## Rb₂ZnO₂ (Ibam)
HSE06 results
calculated least direct gap: 3.58 eV
calculated band gap with spin-orbit coupling: 3.57 eV

## LiSrSb (Pnma)
HSE06 results
calculated least direct gap: 1.18 eV
calculated band gap with spin-orbit coupling: 1.01 eV

## MgZnTeSe (R3m)
HSE06 results
calculated least direct gap: 2.10 eV
calculated band gap with spin-orbit coupling: 1.79 eV
density: 4.43 g/cm³
energy above competing phases: 12 meV/atom

## SnP2N4 (Pna21)
HSE06 results
calculated least direct gap: 3.47 eV
calculated band gap with spin-orbit coupling: 3.30 eV